DFT results

In the lab, Ar (solid, Fm-3m) at ambient pressure shows a band gap of 14.16 eV. According to HSE06+D3, argon in Pm-3n (at p = 3 GPa) has a theoretical minimum direct energy gap of 10.29 eV.
At the MACE-MPA-0 (machine-learned potential) level, Ga2InB2P5 in Cm shows a frequency of the lowest Γ-point optical mode (negative values denote imaginary frequencies) of 66.52 cm^-1.
At the DFT-HSE06 level, La2CaTiO6 in R-3 shows a theoretical minimum direct energy gap of 5.070 eV.
At the BEEF-vdW level, Ra2YBiO6 in C2/m shows a cell volume per atom of 17 Å^3/atom.
At the DFT-r2SCAN level, RuPdNi2 in P4/mmm (same cell size and shape as MnPdNi2) (remark: doubtful: the cells may be in different spin or electronic states, so their differences needn't come from the stated change; without LO-TO splitting) shows an ω_max(Γ) of 256 cm^-1.
According to SevenNet-l3i5 (machine-learned potential), MgCdZn2S4 in R3m has an E_f of -0.9 eV/atom.
At the PBEsol+DMFT level, CoNiHg2 in P4/mmm (remark: not the ground state) shows a highest long-lived on-site d-electron moment in the paramagnetic (PM) phase of 1.184 μB, a max. instantaneous d moment of 1.656 μB and a quasiparticle mass enhancement 1/Z of 3.874.
At the PET-OMat-S (machine-learned potential) level, Al6GaP3As4 in R3m shows a G_H of 42.38 GPa, an isotropic Young's modulus in the Voigt–Reuss–Hill (VRH) scheme of 106.3 GPa, an elastic stiffness coefficient c11 of 136.1 GPa, an elastic stiffness coefficient c12 of 43.78 GPa, an elastic stiffness coefficient c13 of 35.35 GPa and an elastic stiffness coefficient c33 of 146.3 GPa.
According to SevenNet-l3i5 (machine-learned potential), ScAl4Sb5 in I-4 has a cell volume per atom of 31 Å^3/atom.
At the DFT-HSE06 level, BaSrLi in I4mm shows a near-Fermi-level density of states (DOS, window half-width ≈ 0.2 eV) of 1.086 states/eV per atom.
According to DFT-PBEsol, LT-zirconium molybdate (uniaxial strain ∥ [001]: -2%) (remark: doubtful: the cell isn't fully relaxed) has a ΔE vs. the undeformed cell of 2.171 meV atom⁻¹ and a uniaxial stress (+ tensile, − compressive) of -1.851 GPa.
According to DFT-PBEsol, YLuRu4Ge2Si2 in Amm2 has a near-Fermi-level density of states (DOS, window half-width ≈ 0.4 eV) of 0.511 states/eV per atom, a G_H of 70.19 GPa, an isotropic Young's modulus in the Voigt–Reuss–Hill (VRH) scheme of 183.6 GPa, a highest phonon frequency at q = 0 for the cell used in the calculation of 404.0 cm^-1, an alloy formation enthalpy from the I4mm parent compounds YRu2GeSi and LuRu2GeSi of 0.772 meV atom⁻¹ and a Poisson's ratio ν_H in the Hill approximation of 0.308.
According to DFT-PBEsol, Sr3PdAs4 in Immm (+1.2% biaxial strain parallel to (001)) has a frequency of the lowest Γ-point optical mode (negative values denote imaginary frequencies) of 51.36 cm^-1.
At the r²SCAN+D3(BJ) level, ZrSn2S2Se4 in C2/m (at 1 GPa) (remark: without LO-TO splitting) shows an ω_max(Γ) of 312 cm^-1.
At the PBEsol+DMFT level, niobium nitride in Pm-3m shows a highest long-lived on-site d-electron moment in the paramagnetic (PM) phase of 0.139 μB, a max. instantaneous d moment of 1.619 μB and a quasiparticle mass enhancement 1/Z of 1.109.
According to PET-OMat-S (machine-learned potential), yttrium oxyselenide in P-3m1 (+1.2% biaxial strain parallel to (0001)) has a ΔE vs. the undeformed cell of 3.136 meV atom⁻¹ and a ⟨σ_∥⟩ (tension positive) of 2.325 GPa.
At the MACE-MPA-0 (machine-learned potential) level, Nb3In in Pm-3n (at p = 6 GPa) (remark: without LO-TO splitting) shows an ω_max(Γ) of 144 cm^-1.
At the SOGGA11 level, NbMoNiAl in F-43m shows a frequency of the lowest Γ-point optical mode (negative values denote imaginary frequencies) of 159.0 cm^-1.
According to DFT-PBEsol, tin diselenide in I-42d (uniaxial strain ∥ [110]: -1.5%) (remark: doubtful: it relaxed to a cell whose proportions differ from the given one's by over 8%; without LO-TO splitting) has an ω_max(Γ) of 237 cm^-1.
At the DFT-r2SCAN level, ordered GaAs0.8Sb0.2 in I-4m2 (remark: without LO-TO splitting) shows an ω_max(Γ) of 272 cm^-1.
According to DFT-PBEsol, Ca2RhCuGa in Imm2 (at p = 1.5 GPa) has a near-Fermi-level density of states (DOS, window half-width ≈ 0.2 eV) of 0.511 states/eV per atom.
At the DFT-PBEsol level, wurtzite InSb in P63mc (+1.5% uniaxial strain along [0001], other dimensions held) shows a ΔE vs. the undeformed cell of 2.021 meV atom⁻¹ and a uniaxial stress (+ tensile, − compressive) of 1.233 GPa.
In the lab, unstrained Fe3Al (Fm-3m) shows a band gap of 0 eV (metallic, no gap). At the TASK level, D03-ordered triiron aluminide (+1% biaxial strain parallel to (001)) shows a theoretical VBM–CBM gap of 0.0 eV.
According to DFT (LDA), Mg2GeSiP4 in I-4 (remark: doubtful: it includes the strain energy of another functional's geometry) has an E_f of -0.4 eV/atom.